Computed values

gaseous RuS2, name: ruthenium disulfide by binary-encounter-Bethe (BEB) theory on G0W0 levels//ωB97X-D3(BJ) (remark: not checked against measurements; a ground state's spin is unsure) -> total electron-impact ionization cross section at 10 eV 0.382 Å², total electron-impact ionization cross section at 12 eV 1.55 Å², total electron-impact ionization cross section at 15 eV 3.92 Å², total electron-impact ionization cross section at 20 eV 7.10 Å², total electron-impact ionization cross section at 30 eV 11.0 Å², total electron-impact ionization cross section at 50 eV 13.6 Å²
gaseous SiH3(dmp), name: (3-dimethylaminopropyl)silane by binary-encounter-Bethe (BEB) theory on G0W0 levels//ωB97X-D3(BJ) (remark: not checked against measurements) -> total electron-impact ionization cross section at 10 eV 0.193 Å², total electron-impact ionization cross section at 12 eV 0.764 Å², total electron-impact ionization cross section at 15 eV 3.09 Å², total electron-impact ionization cross section at 20 eV 8.11 Å², total electron-impact ionization cross section at 30 eV 15.3 Å², total electron-impact ionization cross section at 50 eV 20.9 Å²
gaseous MoO2Cl(NMe2), name: chloro(dimethylamido)dioxomolybdenum by binary-encounter-Bethe (BEB) theory on G0W0 levels//ωB97X-D3(BJ) (remark: not checked against measurements) -> total electron-impact ionization cross section at 10 eV 0.00756 Å², total electron-impact ionization cross section at 12 eV 0.341 Å², total electron-impact ionization cross section at 15 eV 2.02 Å², total electron-impact ionization cross section at 20 eV 6.03 Å², total electron-impact ionization cross section at 30 eV 12.0 Å², total electron-impact ionization cross section at 50 eV 17.2 Å²
gaseous Si2H4, name: disilene by binary-encounter-Bethe (BEB) theory on G0W0 levels//ωB97X-D3(BJ) (remark: not checked against measurements) -> total electron-impact ionization cross section at 10 eV 0.825 Å², total electron-impact ionization cross section at 12 eV 1.56 Å², total electron-impact ionization cross section at 15 eV 3.12 Å², total electron-impact ionization cross section at 20 eV 5.55 Å², total electron-impact ionization cross section at 30 eV 8.38 Å², total electron-impact ionization cross section at 50 eV 9.67 Å²